Calculations on Al4In2P5As [No. 156] with BEEF-vdW yield a formation energy per atom of -0.4 eV per atom.
With r²SCAN, we obtain for Hf2NiAg3 [P4mm] (remark: doubtful: a missing or small moment may come from starting with too little spin, or none) a largest atomic spin magnetic moment of 0.000 μ_B.
Calculations on Y6InTe5 [C2/m] with MS-PBEl yield a density of states N(E) averaged over approximately EF ± 0.4 eV of 0.414 states/eV per atom.
Calculations on Pt_Ni in Ni2Ir [No. 139] (1 in every 18 substituted) with optB86b-vdW yield a density of states N(E) averaged over approximately EF ± 0.4 eV of 1.681 states/eV per atom.
Calculations on the Al4CuPt(100) surface [No. 12] (20.2 Å thick layer) with r²SCAN yield a density of states N(E) averaged over approximately EF ± 0.2 eV of 0.359 states/eV per atom.
Calculations on Fe2Ge8As3P5 [No. 1] with HLE16 yield an optical transition energy (median) of 2.981 eV.
Measurements on undoped CdTe (zincblende, F-43m) find a band gap of 1.56 eV (300 K). With HSE06+SOC, we obtain for Sn_Te in cadmium telluride (CdTe) (1 in every 16 substituted) (remark: doubtful: the moment doesn't fit the electron count, so bands are partly filled on this k-mesh) a calculated largest gap near EF of 0.322 eV, a total spin magnetic moment of the cell of 1.768 μ_B, a largest atomic spin magnetic moment of 0.383 μ_B and a largest magnitude of the atomic orbital moment μL of 0.198 μ_B.
Calculations on the (001) surface of NaMoF6 [Fm-3m] (4.2 Å film) with HSE03 yield a calculated bandgap energy of 2.1 eV.
Calculations on neutral Se_i in Bi2Sb2Se3Te3 [No. 12] (30-atom cell, μi = μi(pure element)) with HSE06+D3(BJ) (remark: doubtful: it includes the strain energy of another functional's geometry) yield an E_f of 0.7 eV.
Calculations on Zn4RhIrCa2 [No. 38] with r²SCAN (remark: doubtful: the cell and its end members may not have kept one structure) yield a CaRhZn2–CaIrZn2 mixing energy (Cmcm endmembers as reference) of -1.188 meV atom⁻¹.
Calculations on AgGdMg [No. 189] with r²SCAN (remark: not the ground state; doubtful: it relaxed to a cell whose proportions differ from the given one's by over 8%) yield a density of states N(E) averaged over approximately EF ± 0.2 eV of 0.668 states/eV per atom, a degree of spin polarisation around EF of 6.70 % and a largest atomic spin magnetic moment of 7.433 μ_B.
With GGA-PBEsol, we obtain for the CuAuBa2As2(11-20) surface [No. 187] (4.4 Å thick layer) an ionization energy of 3.1 eV.
Calculations on AuTi4C2Sb [No. 187] with r²SCAN yield a lattice parameter along the a axis of 3.147 Å and a unit-cell parameter c of 13.40 Å.
With HSE, we obtain for the Ag3Te2(001) surface [No. 113] (15.4 Å thick layer) a calculated bandgap energy of 0.0 eV.
Calculations on Ag2Cu3Ni6Ir [No. 71] with GGA-PBEsol yield a magnetic moment per atom of 0.2 μB per atom.
With r²SCAN, we obtain for the Be2SrP2(101) surface [No. 139] (10.5 Å thick layer) an EA of 3.8 eV.
Calculations on RuMn2C6N6 [No. 162] with r2SCAN+rVV10 yield a calculated largest gap near EF of 3.041 eV and a calculated HOMO-LUMO energy gap ΔEHL of 3.041 eV.
Calculations on TmZnSn2 [P4/nmm] with PET-OMat-S (machine-learned potential) yield an average volume per atom of 23 Å³ per atom.
With PET-OMat-S (machine-learned potential), we obtain for Se_Sb in K4Cu2SbBi [No. 38] (1 in every 4 substituted) a ΔE_sub of -0.8 eV.
Calculations on Au2Ag3 [Immm] with v2-sregTM yield a calculated bandgap energy of 0.0 eV.
With HSE, we obtain for the (100) surface of Sc8Hf2Zr [P-1] (15.8 Å film) a calculated bandgap energy of 0.0 eV.
Calculations on Yb_Ba in CrBaS3 [No. 194] (16.7% Yb substitution) with HSE (remark: 4f moments left out) yield a total spin magnetic moment of the cell of 13.24 μ_B and a largest atomic spin magnetic moment of 2.542 μ_B.
Calculations on the GaCaLiN2(010) surface [No. 14] (6.9 Å thick layer) with r2SCAN+D4 yield an EA of 2.0 eV.
With SCAN+rVV10, we obtain for the (100) surface of CaFeSn3 [I4mm] (4.7 Å film) a density of states N(E) averaged over approximately EF ± 0.2 eV of 0.645 states/eV per atom, a degree of spin polarisation around EF of 0.37 % and a largest atomic spin magnetic moment of 2.607 μ_B.